Computed values

Within HISS, the (110) surface of SrCa3Zn2 in P4mm (10.5 Å film) (remark: doubtful: it includes the strain energy of another functional's geometry) is found to have a specific surface energy of 0.51 J/m^2. hexagonal PbYbZn(10-10) in P63mc (4.1 Å thick layer) was studied in MACE-MPA-0 (machine-learned potential), where its specific surface energy equals 0.75 J/m^2. CrB-type strontium monogermanide(001) (14.5 Å thick layer) was studied in PBEsol, where its specific surface energy equals 0.65 J/m^2. tetragonal Si2TiZr2(100) in P4/mbm (3.4 Å thick layer) was studied in HSE06 (remark: doubtful: it includes the strain energy of another functional's geometry), where its specific surface energy equals 2.52 J/m^2. Within r2SCAN, rhombohedral C4HfNb2Ta(11-20) in R3m (7.9 Å thick layer) is found to have a specific surface energy of 3.44 J/m^2. The (010) surface of Rb2ZnAsH in P21/m (8.4 Å film) was studied in LDA (remark: doubtful: it includes the strain energy of another functional's geometry), where its specific surface energy equals 0.48 J/m^2. trigonal BaLa2Se3(10-10) in P-3m1 (7.5 Å thick layer) was studied in r²SCAN+rVV10, where its specific surface energy equals 1.29 J/m^2. Within PBEsol, the (110) surface of TaCu2Zn3 in P4/mmm (6.0 Å film) is found to have a specific surface energy of 1.85 J/m^2. The (100) surface of ZrNiCuSi2 in I-4m2 (5.6 Å film) was studied in SCAN+rVV10 (remark: doubtful: it includes the strain energy of another functional's geometry), where its specific surface energy equals 2.50 J/m^2. Within HISS, the (10-11) surface of Mg4Au2In in R-3m (11.9 Å film) (remark: doubtful: it includes the strain energy of another functional's geometry) is found to have a specific surface energy of 0.87 J/m^2. Within AM05, trigonal Nb3Pt2Ti4(0001) in P-3m1 (8.4 Å thick layer) (remark: doubtful: it includes the strain energy of another functional's geometry) is found to have a specific surface energy of 3.88 J/m^2. The (11-20) surface of Pd2NiSb6 in P-31m (13.2 Å film) was studied in r2SCAN, where its specific surface energy equals 0.69 J/m^2. orthorhombic CoPd2(001) in Immm (12.1 Å thick layer) was studied in PBEsol, where its specific surface energy equals 2.07 J/m^2. Within HISS, monoclinic Ag2SeTe2(100) in C2/m (13.8 Å thick layer) (remark: doubtful: it includes the strain energy of another functional's geometry) is found to have a specific surface energy of 0.24 J/m^2. Within LDA, the (100) surface of Mg4Pt2Ga3 in C2/m (13.6 Å film) (remark: doubtful: it includes the strain energy of another functional's geometry) is found to have a specific surface energy of 1.17 J/m^2. The (001) surface of SrIr4Ga2Ge4 in I-42m (13.4 Å film) was studied in HSE06 (remark: doubtful: it includes the strain energy of another functional's geometry), where its specific surface energy equals 1.89 J/m^2. Within HSE06, orthorhombic ordered AlAs0.6Sb0.4(100) in Imm2 (8.3 Å thick layer) is found to have a specific surface energy of 0.69 J/m^2. Within PBEsol, the (100) surface of ZrAg2 in I4/mmm (5.3 Å film) is found to have a specific surface energy of 1.74 J/m^2. tetragonal CdMg2S5Zn2(100) in I-4m2 (5.9 Å thick layer) was studied in PBEsol, where its specific surface energy equals 0.58 J/m^2. The (100) surface of BaLaNiRuO6 in I-4 (8.3 Å film) was studied in r²SCAN+rVV10, where its specific surface energy equals 1.46 J/m^2. Within PET-MAD-S 1.6 (machine-learned potential), orthorhombic CaSr5Zn6(010) in Cmmm (8.0 Å thick layer) is found to have a specific surface energy of 0.57 J/m^2. Within r²SCAN+D4, orthorhombic Mg3S2Se(010) in Immm (7.9 Å thick layer) (remark: doubtful: it includes the strain energy of another functional's geometry) is found to have a specific surface energy of 0.58 J/m^2. rhombohedral GaHf2N(11-20) in R-3m (7.9 Å thick layer) was studied in PBEsol, where its specific surface energy equals 2.14 J/m^2. Within LDA, tetragonal B2PbSe4(100) in I422 (3.7 Å thick layer) (remark: doubtful: it includes the strain energy of another functional's geometry) is found to have a specific surface energy of 0.41 J/m^2. MAX-phase CGaTi2(10-10) (5.3 Å thick layer) was studied in SevenNet-l3i5 (machine-learned potential), where its specific surface energy equals 1.85 J/m^2. Within r2SCAN, the (11-20) surface of Zr3VIn2C2 in P3m1 (4.9 Å film) is found to have a specific surface energy of 1.94 J/m^2. orthorhombic Al5MoRu6(001) in Immm (6.3 Å thick layer) was studied in HISS (remark: doubtful: it includes the strain energy of another functional's geometry), where its specific surface energy equals 2.58 J/m^2. trigonal Cl6GeScTl(11-20) in P312 (13.4 Å thick layer) was studied in PBEsol, where its specific surface energy equals 0.16 J/m^2. Within r2SCAN, tetragonal Co2NiW(100) in I-4m2 (3.5 Å thick layer) is found to have a specific surface energy of 2.92 J/m^2. monoclinic AlCuSeTe(010) in Cc (4.1 Å thick layer) was studied in PBEsol, where its specific surface energy equals 0.36 J/m^2. tetragonal AuTi2(001) in I4/mmm (22.3 Å thick layer) was studied in r2SCAN, where its specific surface energy equals 2.95 J/m^2. Within HSE06, tetragonal GaRu2W(110) in P4/mmm (4.2 Å thick layer) (remark: doubtful: it includes the strain energy of another functional's geometry) is found to have a specific surface energy of 2.41 J/m^2.